DFT results

vanadium(IV) sulfide (VS2) in P-3m1, no. 164 was studied in r2SCAN+D3(BJ), where its heat of formation equals -1.07 eV per atom.

Within DFT-PBEsol, ordered Al0.5Sc0.25Ga0.25N in Cm, no. 8 is found to have a heat of formation of -1.17 eV per atom.

Within PBE+D3(BJ), ordered SnS1.5Se0.5 in Pm, no. 6 is found to have a heat of formation of -0.49 eV per atom.

Within PET-OMat-S+D3(BJ) (machine-learned potential), a two-dimensional crystal of Bi2InSbTe6 in Cm, no. 8 (1 layer) is found to have a heat of formation of -0.12 eV per atom.

Within DFT (LDA), wurtzite GaAs in P63mc (remark: doubtful: it includes the strain energy of another functional's geometry) is found to have a heat of formation of -0.31 eV per atom. Experimentally, GaAs (F-43m) has a formation enthalpy of -71 kJ/mol (298 K).

N6NbTa5 in P-62m, no. 189 was studied in MACE-MPA-0 (machine-learned potential), where its heat of formation equals -1.03 eV per atom.

Within MACE-MPA-0 (machine-learned potential), ordered Sn0.2Si0.6Ge0.2C in C2221, no. 20 is found to have a heat of formation of 0.10 eV per atom.

Within rVV10, a two-dimensional crystal of CdGeSe3 in R3m, no. 160 (1 layer) is found to have a heat of formation of -0.10 eV per atom.

Within DFT (r2SCAN), HfO9Si3Sr in P-6c2, no. 188 is found to have a heat of formation of -3.35 eV per atom.

HfRu2Sc in P4/mmm, no. 123 was studied in PET-OMAD-S (machine-learned potential), where its heat of formation equals -0.69 eV per atom.

Within MACE-MPA-0 (machine-learned potential), AlBN2 in R3m, no. 160 is found to have a heat of formation of -0.98 eV per atom.

Mn2Ni9Pt in Cmmm, no. 65 was studied in DFT-PBEsol, where its heat of formation equals -0.06 eV per atom.

Within PET-OMat-S (machine-learned potential), rock-salt lead(II) selenide is found to have a heat of formation of -0.57 eV per atom. Experiment gives it a formation enthalpy of -102.9 kJ/mol (298 K).

Within PBE+D3, ordered Al2.5Ga0.5N2As in P31m, no. 157 is found to have a heat of formation of -0.73 eV per atom.

Within DFT-PBEsol, Al2N7Sc4Y in Cm, no. 8 is found to have a heat of formation of -1.73 eV per atom.

Within DFT-PBE, D019 InTi3 in P63/mmc, no. 194 (remark: doubtful: it includes the strain energy of another functional's geometry) is found to have a heat of formation of -0.12 eV per atom.

dipalladium silicide (Pd2Si) in P-62m, no. 189 was studied in DFT-PBE, where its heat of formation equals -0.68 eV per atom. Experiment gives Pd2Si (P-62m) a formation enthalpy of -240 kJ/mol, or -0.828 eV/atom (298 K).

Within DFT-PBE, Hf2N4VZr in Cmmm, no. 65 (remark: doubtful: it includes the strain energy of another functional's geometry) is found to have a heat of formation of -1.54 eV per atom.

Within PET-OMAD-S (machine-learned potential), Al2Ru3Si in P-3m1, no. 164 is found to have a heat of formation of -0.72 eV per atom.

Within MACE-MPA-0 (machine-learned potential), Ba2LaO6P in Fm-3m, no. 225 is found to have a heat of formation of -2.80 eV per atom.

ordered AlP0.5As0.5 in P-4m2, no. 115 was studied in DFT (LDA) (remark: doubtful: it includes the strain energy of another functional's geometry), where its heat of formation equals -0.55 eV per atom.

A sheet of Sb2Se2Te in R3m (1 layer) was studied in PET-OMat-S+D3(BJ) (machine-learned potential), where its heat of formation equals -0.16 eV per atom.

SnSi2 in Cm was studied in DFT-PBEsol, where its heat of formation equals 0.12 eV per atom.

Fe2LaSi2 in I4/mmm, no. 139 was studied in SevenNet-0 (machine-learned potential), where its heat of formation equals -0.66 eV per atom.